[r2SCAN] amorphous InGaZnO4 of low density (5.53 g/cm³), 18 non-hydroxyl O atoms (those within 4 Å of the defect) at an O vacancy holding two H (charge +2; as one H on metal and a hydroxyl; the missing O was bonded to 2 In, 1 Ga and 1 Zn; nearest metals Ga at 1.7 Å, Zn at 2.0 Å, In at 2.6 Å, In at 2.9 Å and Ga at 3.1 Å) (remark: not checked against measurements; a learned potential made the glass; without the cell's charged background, about 0.2 eV higher per unit of positive charge): average defect-induced change in the initial-state O 1s binding energy of the same atoms = 0.15 eV